Computed values

| formula | symmetry | system | theory | result |
|---|---|---|---|---|
| SnPtS2Se2 | - | sheet | WC | VBM depth below vacuum 5.99 eV |
| SnGeSi2N4 | I-4 | - | LDA | cell volume per atom 12.3 A^3/atom |
| Ga1 In1 N1 Sb1 | #160 | - | r2SCAN | softest optical mode frequency at q = 0 (negative if unstable) 61.17 cm^-1 |
| O6 Pb2 Sn1 Ti1 | #123 | - | PBE | cell volume per atom 13.2 A^3/atom |